First-principles data

I4/m Ti5Se4(100) on F-43m GaSb(110) | r2SCAN+rVV10 (remark: this method failed a lab check: work of separation) | work of separation: 0.47 J/m²
film of LaZn₅(101̄0) on Sr₂Nb₂O₇(010) | r2SCAN+rVV10 (remark: this method failed a lab check: work of separation) | work of separation: 1.33 J/m²
Pbam PbZrO3(011) on P-3m1 Mg3Nb6O11(10-10) | r2SCAN+rVV10 | work of separation: 2.59 J/m² | shortest distance across: 1.97 Å | interface dipole: -0.13 eV
film of Sr₂Sn(001) on Si₃Ge(210) [diamond structure (310)] | r2SCAN+rVV10 | work of separation: 1.77 J/m² | shortest distance across: 2.79 Å | interface dipole: -2.37 eV
Pb(111) deposited on Sn-terminated SrSnO₃(010) (orthorhombic perovskite type) | r2SCAN+rVV10 (remark: this method failed a lab check: a work of adhesion's change between two substrates) | work of separation: 0.86 J/m² | work of adhesion (at most twice the metal's surface energy): 0.86 J/m² | contact angle: 33 degrees
film of Pt(100) on PdSe₂(001) | r2SCAN+rVV10 (remark: this method failed a lab check: work of separation) | work of separation: 1.77 J/m²
film of Bi₂In₄S₉(101) on KTbS₂(0001) | r2SCAN+rVV10 | work of separation: 0.75 J/m² | shortest distance across: 3.01 Å | interface dipole: 2.40 eV
Pm-3m NiAl(110) on P63/mmc La(0001) | r2SCAN+rVV10 | work of separation: 2.57 J/m² | shortest distance across: 2.74 Å | contact potential: 1.48 eV
film of BaTiF₆(011̄2) on GaF₃(101̄4) | r2SCAN+rVV10 | work of separation: 0.85 J/m² | shortest distance across: 1.91 Å | interface dipole: -2.10 eV
film of CaAg(010) on Li₂ZrF₆(101̄0) | r2SCAN+rVV10 (remark: this method failed a lab check: work of separation) | work of separation: 0.53 J/m²
film of NbRuSb(110) on HfSe₃(001) | r2SCAN+rVV10 | work of separation: 1.23 J/m² | shortest distance across: 2.56 Å | interface dipole: -0.47 eV
Ta(110) deposited on TiO2-terminated BaTiO₃(001) (cubic perovskite type) | r2SCAN+rVV10 (remark: this method failed a lab check: a work of adhesion's change between two substrates) | work of separation: 3.36 J/m² | work of adhesion (at most twice the metal's surface energy): 3.36 J/m² | contact angle: 80 degrees
Mo(110) deposited on CoSi(110) (FeSi type) | r2SCAN+rVV10 | work of separation: 4.24 J/m² | work of adhesion (at most twice the metal's surface energy): 4.24 J/m² | contact angle: 75 degrees | spacing: 1.78 Å
Pm-3m TiIr3(100) on Cmce Ba2PdF6(100) | r2SCAN+rVV10 (remark: this method failed a lab check: work of separation) | work of separation: 1.48 J/m²
film of Be(0001) on InSe(0001) [P6̄m2] | r2SCAN+rVV10 (remark: this method failed a lab check: work of separation) | work of separation: 0.25 J/m²
film of Sr₂Nb₅O₉(001) on SmRh(110) | r2SCAN+rVV10 | work of separation: 1.65 J/m² | shortest distance across: 2.41 Å | contact potential: -0.57 eV